Calculated properties

1. one HCl molecule on free-standing monolayer h-BN with a ten-atom, two-ring pore whose 8 edge atoms are each terminated by one H, relaxed defect with distinct sides, one designated upper: HSE06-D3(BJ) on r2SCAN+rVV10 geometries (remark: r2SCAN+rVV10 missed its lab check on the few such cases measured) adsorption energy (in its physisorption well on the upper side on the way in, negative if bound) -0.213 eV